NiPS3 in C2/m, (001) biaxial strain, ε = -0.75% by DFT-LDA -> magnetic moment per atom 0.0 μB/atom
GaAlInP3 in P3m1 by r2SCAN meta-GGA -> hole effective mass (harmonic mean over directions) 0.283 m₀
BaMnSb2 in I4/mmm by PET-OMat-S (machine-learned potential) -> ΔEf -0.5 eV per atom
alpha-MgCl2 by DFT-LDA -> polycrystalline shear modulus in the Voigt-Reuss-Hill approximation 13.87 GPa, polycrystalline Young's modulus (Hill) 35.14 GPa, C11 77.01 GPa, C12 20.17 GPa, C13 9.68 GPa
NbMo3N4 in P-6m2, (0001) biaxial strain, ε = +1% by DFT (PBE) -> strain energy per atom 3.819 meV/atom, mean biaxial stress (tension positive) 6.174 GPa
GaBNAs in P3m1 by DFT-LDA (remark: doubtful: it includes the strain energy of another functional's geometry) -> ΔEf -0.4 eV per atom
Pb2CaCl6 in I4/mmm by DFT (PBE) -> V/N 31 Å3/atom
ScInO3 in R3c, (0001) biaxial strain, ε = -1.5% by DFT (PBE) -> a 5.377 Å, lattice parameter c 14.83 Å, ρ_calc 5.574 g/cm3, mean NN distance 2.074 Å, shortest center-to-vertex distance in the Sc coordination polyhedron 2.059 Å, distance from scandium to the furthest atom in its first coordination sphere 2.212 Å
EuAsP9 in Cmc2_1 by PBE+U -> maximum site-projected spin moment 6.740 Bohr magnetons
MoReSe4 in Cm, under uniaxial strain of -1.2% in the [100] direction by SCAN -> density of states within about 0.2 eV of the Fermi energy 0.404 states/eV per atom
WMoN2 in P3m1, under uniaxial strain of +2.25% in the [0001] direction by MACE-MPA-0 (machine-learned potential) -> V/N 12 Å3/atom
YAl2InN4 in I-4m2 by DFT (PBEsol) -> V/N 11 Å3/atom
Al2PSb in F-43m by DFT (PBE) -> ρ_calc 3.393 g/cm3, mean NN distance 2.485 Å, a 11.74 Å
alpha-CsSnBr3 by DFT (PBEsol) (remark: doubtful: the gap is so narrow that the bands may be inverted) -> hole effective mass (harmonic mean over directions) 0.025 m₀
ScTi2BiO6 in R3, on the lattice of ScAl2BiO6 by DFT (PBEsol) -> magnetic moment per atom 0.1 μB/atom
PdCoTe2Se2 in P2/m by PET-OMat-S (machine-learned potential) (remark: without LO-TO splitting) -> top zone-centre optical mode 245 1/cm